Simulation summary

At the DFT (r2SCAN) level, trigonal RbRhTeO<sub>6</sub> in No. 149 shows a V/N of 16.6 Å3/atom.